Calculated properties

| crystal | symmetry | theory | D<sub>calc</sub> [g/cc] | energy relative to the most stable decomposition products [meV/atom] |
|---|---|---|---|---|
| rhombohedral PrY<sub>3</sub>H<sub>6</sub> | R-3m, rhombohedral | r²SCANh | 4.67 | 42 |